Simulation summary

We ran rev-vdW-DF2 on the band of the scissor of CH2 bonded to C and N (mixed with the antisymmetric deformation of CH3 bonded to C; antisymmetric deformation of CH3 bonded to N; 3 modes per cell) at the reacting site after the step O-H* + Hf(NEtMe)4 → O-Hf(NEtMe)3* + HNEtMe on Ge(100)-2×1 saturated with one OH and one H per dimer (OH groups aligned on one side of the row) (cell area 1.3 nm²) (remark: the product may have lower forms) and found that its harmonic freq. (intensity-weighted avg.) is 1451 cm-1.
When the Al$_\text{Si}$–H$_\text{i}$ complex in β-Si$_3$N$_4$ (charge 0, C1 symmetry, local vibrational mode: the 2nd highest of 5, a bend or wag of H across its bond to N) is calculated with PBEsol at r2SCAN's lattice, the harm. freq. is 1345 cm-1.
When the F$_\text{O}$–V$_\text{Si}$ complex in quartz (SiO$_2$) [P3$_2$21] (charge +1, C1 symmetry, local vibrational mode: the highest of 2 found about its light atoms, an asymmetric O-O-Si stretch, in a phonon gap) is calculated with RPBE at r2SCAN's lattice (remark: its lab check passed, but had no case like this; further local modes may be missing), the harmonic frequency calculated in the 72-atom host supercell with one k-point is 879 cm-1.
When gaseous PH2Br (name: bromophosphine) is calculated with ωB97X-D3(BJ), the harmonic wavenumber of normal mode 1 of 6 in order of increasing frequency is 424 cm-1, the harmonic wavenumber of normal mode 2 of 6 in order of increasing frequency is 827 cm-1, the harmonic wavenumber of normal mode 3 of 6 in order of increasing frequency is 845 cm-1, the harmonic wavenumber of normal mode 4 of 6 in order of increasing frequency is 1134 cm-1, the harmonic wavenumber of normal mode 5 of 6 in order of increasing frequency is 2451 cm-1 and the harmonic wavenumber of normal mode 6 of 6 in order of increasing frequency is 2458 cm-1.
We ran r2SCAN+rVV10 on the band of the symmetric C-H stretch of CH3 bonded to Si (3 modes per cell) at the reacting site after the step SiMe3(NMe2) → SiMe3* + NMe2* on α-Al$_2$O$_3$(0001) surface without adsorbates (cell area 1.4 nm²) (remark: such values missed their lab check in r2SCAN+rVV10; the product may have lower forms) and found that its harmonic freq. (intensity-weighted avg.) is 3007 cm-1, its anharmonic frequency (Morse estimate) is 2881 cm-1 and its harmonic vibrational frequency upon H-to-D isotopic substitution is 2162 cm-1.
We ran DFT-PBEsol on the band of the symmetric Si-H stretch of SiH2 bonded to Cl and Ge (one mode per cell) at the reacting site after the step SiH2Cl2(g) → SiH2Cl* + Cl* (at the two atoms of one dimer (bare Si and bare Ge)) on Si(001)-2×1 with adsorbed H on all spectator sites (cell area 2.4 nm²) (remark: the product may have lower forms) and found that its harm. freq. is 2129 cm-1.
When C on O's site next to Zr on Hf's site in monoclinic HfO2 [P21/c] (charge +4, at a 3-fold site of O, C1 symmetry, local vibrational mode: the 3rd highest of 3) is calculated with PBEsol at r2SCAN's lattice (remark: its lab check passed, but had no case like this; may lie within the host's longitudinal optical band), the harm. freq. is 833 cm-1.
When the point defect C$_\text{O}$ in monoclinic Ga$_2$O$_3$ (charge -1, at a 3-fold site of O, Cs symmetry, local vibrational mode: the 2nd highest of 2) is calculated with RPBE at r2SCAN's lattice (remark: its lab check passed, but had no case like this), the harm. freq. is 847 cm-1.
We ran ωB97X-D3(BJ) on gaseous [CuH]2 (name: copper monohydride dimer) and found that its harmonic wavenumber of normal mode 1 of 6 in order of increasing frequency is 181 cm-1, its harmonic wavenumber of normal mode 2 of 6 in order of increasing frequency is 365 cm-1, its harmonic wavenumber of normal mode 3 of 6 in order of increasing frequency is 573 cm-1, its harmonic wavenumber of normal mode 4 of 6 in order of increasing frequency is 1186 cm-1, its harmonic wavenumber of normal mode 5 of 6 in order of increasing frequency is 1538 cm-1 and its harmonic wavenumber of normal mode 6 of 6 in order of increasing frequency is 1824 cm-1.
We ran DFT-r2SCAN on the Ti$_\text{Si}$–N$_\text{i}$ complex in 4H-SiC (4H polytype, charge -1, Cs symmetry, local vibrational mode: the highest of 4, an asymmetric C-N-Si stretch) and found that its harm. freq. is 1425 cm-1, its harmonic vibrational frequency with the defect's ¹⁴N replaced by ¹⁵N is 1395 cm-1 and its harmonic vibrational frequency with carbon-13 substituted for carbon-12 at a neighbouring site 1.38 Å from the defect's nitrogen atom is 1408 cm-1.
When the H$_\text{i}$–H$_\text{i}$ complex in α-GaN (charge 0, C3v symmetry, local vibrational mode: the 2nd highest of 3, mainly a rattling of the whole H2 molecule, 2-fold degenerate) is calculated with HSE06 at r2SCAN's lattice, the harm. freq. is 1192 cm-1.